Simulation summary

At the r2SCAN-D4//ωB97X-D3(BJ) level, the gas-phase ion-pair process e⁻ + YBr₂(NH₂) → YBr₂⁺ + NH₂⁻ + e⁻ (remark: not checked against measurements) shows a thermochemical threshold energy at 0 K of 10.16 eV.

According to r2SCAN, SiGe (F-43m) with In replacing 1.56% of the Ge atoms (3.7×10²⁰ cm⁻³) (ordered alloy, periodic array of neutral dopants, at the undoped r2SCAN lattice, no spin-orbit coupling) (remark: not checked against measurements) has a band velocity relative to the undoped band's (corrected for the array's band folding, at the Fermi surface) of 0.95, a spectral weight kept by the unfolded band (at the Fermi surface) of 83 %, a share of the band on In (at the Fermi surface) of 5.3 % and a share of the band on the replaced atom before doping (at the Fermi surface) of 0.9 %.

At the DLPNO-CCSD(T)/CBS//B3LYP-D4 plus ωB97M-V/SMD solvation level, the aqueous cleavage of the Si-C bond of Si(OH)3-CH2Cl (a cluster model of a low-k film, as made or after a plasma) by HF2⁻ (3 further explicit waters, etchant at 1 mol/L, associative path) (remark: this method missed its lab check) shows a Gibbs energy barrier at 25 °C (largest rise from the reactants or any minimum reached first) of 130.4 kJ/mol and a log10 of the Eyring rate per bond in s⁻¹ (25 °C, 1 mol/L of etchant) of -10.1.

At the PBEsol ΔSCF on r2SCAN+rVV10 geometries level, an Al atom (bonded to 3 C, and to O of the surface) of intact adsorbed AlEt3 on Si(100)-2×1 surface saturated with H–Si–Si–OH dimers, all oriented the same way within a row (coverage 0.85 per nm²) (remark: its lab check passed, but had no case like this; its calibration, in a metal, may not carry over) shows a core-level Al 2p3/2 binding energy (from the vacuum level of the adsorbate-free surface, calibrated to one measured line) of 76.43 eV.

At the r2SCAN+rVV10 level, V-substituted orthorhombic Pca2_1 Hf₀.₅Zr₀.₅O₂ (V on 12.5% of cation sites) compensated by vacancies on 3.12% of cation sites (stress-free, one quasi-random Zr14Hf13V4O64 cell, uniform polarization reversal with oxygen crossing the cation planes, through Pbcm) (remark: not checked against measurements) shows a switching barrier of 131.4 meV per formula unit, an energy of the reversed state relative to the start, with the dopants left in place of 1.1 meV per formula unit and a spontaneous polarization (half the charge switched along c) of 85.2 μC/cm².

According to RPBE on rescaled rev-vdW-DF2 geometries, P substituting for one Cu atom at a depth of 3.6 Å in Cu(100) (remark: the same calculation in rev-vdW-DF2 missed its lab check on pure metals) has a substitution energy (P taken from gaseous PH3 minus 3/2 H2, Cu returned to solid Cu) of 0.32 eV and a segregation energy (from the like site 5.4 Å deep, negative if this site is favored) of 0.04 eV.

At the LDA level, TiO₂ in its anatase form ((112) film at +1% biaxial strain, space group C2/c, the ideal anatase cell's axes a ≤ b) (remark: the same calculation in PBEsol on the r2SCAN+rVV10 structure missed its lab check) shows an optical permittivity along a of 6.90, an optical permittivity along b of 6.90 and an optical permittivity along c of 6.31.

At the r2SCAN+rVV10 with PBEsol's Born charges and ε∞ level, rutile TiO₂ with 2 Ti replaced by Al and 1 oxygen vacancy in a supercell of 8 formula units (lowest arrangement found, (101) film clamped to the lattice of MoO2, space group P1, the ideal rutile cell's axes, single domain at 0 K and fixed strain) (remark: this method missed its lab check; the cell is polar, so this may be a frozen ferroelectric's response; r2SCAN+rVV10 missed a lab check of how strain shifts anatase's soft mode; undoped rutile TiO2 comes out much too soft) shows a polarization induced by 1 MV/cm (normal to the film, in the softer sense) of 5.82 μC/cm² and an energy density stored at 1 MV/cm (normal to the film, in the softer sense) of 2.89 J/cm³.

According to rev-vdW-DF2, an ordered monolayer of the carboxylic acid C13H10O2 (R-COOH → RCOO* + H*, R = biphenyl-4-yl, H* on a surface anion) on unfunctionalized Cu₂O(111) (4.84 molecules per nm², 3 per cell) (remark: not checked against measurements; a non-stoichiometric surface may be more stable; not every molecule is bonded to the surface; protons moved, so the layer isn't quite the equation's product; includes a rearrangement of the surface) has a reaction energy per molecule (from the uncoated surface and the gas, negative if favourable) of -1.91 eV and a reaction energy per area (from the uncoated surface and the gas, negative if favourable) of -9.2 eV/nm².

At the ωB97M-V//ωB97X-D3(BJ) level, gaseous WSF3 (name: trifluorosulfidotungsten) (remark: spin-contaminated) shows a change in the anion's energy on relaxing from the neutral's geometry of -0.81 eV.

According to HSE06, interstitial N in bixbyite In2O3 [Ia-3] (charge 0, spin 1/2, about C1 symmetry, nucleus: In with 6 O at 2.07 to 2.30 Å, 2.99 Å from the atom with the most spin) (remark: the isotropic part lacks core polarization) has a principal ¹¹⁵In hyperfine value (smallest in size) of -46.9 MHz, a principal ¹¹⁵In hyperfine value (middle in size) of -48.9 MHz and a principal ¹¹⁵In hyperfine value (largest in size) of -50.6 MHz.

According to r2SCAN on HSE06 geometries, a C-on-Si substitution neighboring a C-on-Si substitution in β-silicon nitride (charge +1, spin 1/2, about Cs symmetry, nucleus: N with 3 Si at 1.73 to 1.74 Å, 2.79 Å from the atom with the most spin, mean of 2 alike) has a quadrupole coupling eQVzz/h of ¹⁴N of -1.95 MHz and a net spin on the atom (in its Voronoi cell) of 0.051 electrons.